LaCo2Ge2 [I4/mmm, No. 139] | CHGNet 0.3.0 (machine-learned potential) | volume 17.2 Å³ per atom
Ag5AuInSn [I212121] | PBEsol | volume 18.0 Å³ per atom